Within r²SCAN+rVV10, triclinic MoOBrCl3 (space group P1) is found to have an energy of mixing ΔE_mix (reference states: MoOBr4 and MoOCl4, both in space group I4) of 1.633 meV/atom.